Compound, Symmetry, System, Functional, Remark, Result
supported Ti_2 cluster on a single layer of WSe2, -, most favorable lying-down configuration, r²SCAN+rVV10, -, shortest Ti-Ti distance within the cluster 2.89 Å; shortest distance to a surface Se atom 2.41 Å; net Bader charge on the cluster 1.63 e; net Hirshfeld spin moment on the cluster 0.4 μB; adhesion energy against the free cluster frozen in this shape (positive if bound) 2.76 eV
VCl2, C2/m, -, RPBE//rev-vdW-DF2, not checked against measurements; open d shells are described poorly without a U, harmonic free energy of formation at 200 °C (from solid V and Cl2 gas at 1 bar) -0.864 eV/atom; harmonic free energy of formation at 300 °C (from solid V and Cl2 gas at 1 bar) -0.809 eV/atom; harmonic free energy of formation at 400 °C (from solid V and Cl2 gas at 1 bar) -0.755 eV/atom
CH3N(CH)CH2CH(CH3)O* → CH3N(C)CH2CH(CH3)O* + H* on Ni(111), -, -, harmonic transition-state theory on rev-vdW-DF2, this method missed its lab check on barriers, "log10 of the forward rate constant in s⁻¹ (200 °C) 12.9; log10 of the forward rate constant in s⁻¹ (300 °C) 12.9; log10 of the forward rate constant in s⁻¹ (400 °C) 13.0; log10 of the backward rate constant in s⁻¹ (300 °C, per site at unit coverages) 5.6"
SiC, P63mc, "4H polytype, in compression along [0001], other stresses relaxed", r²SCAN, not checked against measurements; approximate; only a few wavevectors were tested, true stress at the first instability (an elastic one) 98.3 GPa; engineering compressive strain at the first instability 22.4 %
"heavily tin-doped 3C-SiC (F-43m, doping concentration 1.5×10²¹ cm⁻³, 3.12% Si-site substitution)", -, "periodically doped with neutral impurities, r2SCAN cell parameters from before doping, excluding SOC", r²SCAN, not checked against measurements, shift of the valence band edge on doping (aligned at the host's cores) 0.019 eV; spectral weight kept by the valence band edge 94 %; share of the valence band edge on Sn 3.0 %; shift of the conduction band edge on doping (aligned at the host's cores) 0.017 eV; spectral weight kept by the conduction band edge 98 %; share of the conduction band edge on Sn 4.2 %
atomic N adsorbed on α-cristobalite SiO2(101) with 2.4 OSiMe3 and 2.4 OH per nm², -, coverage 0.61 per nm², r²SCAN+rVV10, "one of several forms of this termination; at best metastable, as a reacted form is lower in r2SCAN+rVV10", net Bader charge on the adsorbate -0.01 e; vacuum level shift on adsorption 0.00 eV; magnitude of the adsorbate's Hirshfeld spin moment 2.84 μB
Si(111) surface with each topmost Si atom bonded to one H atom, -, "etch step (*Si)SiH2Cl + HCl(g) → *SiH + SiH2Cl2(g) (HCl breaking the last Si-Si back bond), A_cell = 1.15 nm²", r²SCAN+rVV10, -, length of the new Si-H bond in the product 1.50 Å
Au_W in a-W2C, -, "mean across local environments, one per site", PBEsol on r²SCAN geometries, not checked against measurements; a learned potential made the glass; some hops end in hardly any well; only 2 sites gave a value; sites were chosen for an easy hop of the host's atom, barrier to hop into a neighbouring W vacancy 0.55 eV